DFT results

r²SCAN predicts that PdSb2O4 (P4/ncc) has a bare conduction-electron plasma energy Ep of 0.83 eV, a minimum unscreened plasma energy over polarizations of 0.75 eV, a lowest plasmon energy of 0.44 eV, an optical transparency window width ΔE above the plasmon of 0.23 eV, a solar absorptance αs (opaque) of 81 % and a visible light transmission (VLT) through a 10 nm film of 77 %. HSE06 predicts that C12H14N4S2 (P-1) has a calculated energy band gap of 3.82 eV. r²SCAN gives Pd4Au4Bi (I4/mmm) a bulk elastic modulus of 149 GPa. r²SCAN+rVV10 gives IrMnO6 (C2) a formation energy of -0.82 eV per atom.